Computed values

Crystal & Space group & Method & r2SCAN band gap with spin-orbit coupling [eV] & experiment \\
\hline
ScAlSe₃ & Pnma & r²SCAN+SOC & 1.95 & - \\
YScSe₃ & Imm2 & r²SCAN+SOC & 1.14 & - \\
Bi₂Se₂ICl & P3m1 & r²SCAN+SOC & 0.60 & - \\
Ca₂InO₃F & P4/nmm & r²SCAN+SOC & 2.82 & - \\
Ba₈AsP₃Br₄ & R3̄m & r²SCAN+SOC & 1.36 & - \\
CsRb2AlBi2 & Ibam & r²SCAN+SOC & 0.24 & - \\
C₅H₅N₉ & P1̄ & r²SCAN+SOC & 3.01 & - \\
C₁₇H₁₃ClFNO₃ & P1̄ & r²SCAN+SOC & 2.00 & - \\
Fr₃NaCl₄ & Amm2 & r²SCAN+SOC & 4.87 & - \\
C₁₃H₁₄BrNO₃S & P1̄ & r²SCAN+SOC & 4.17 & - \\
ZnO & P4₂/mnm & r²SCAN+SOC & 1.20 & ZnO (wurtzite, P63mc): band gap = 3.2 eV \\
BaCuH3 & Cmc21 & r²SCAN+SOC & 1.78 & - \\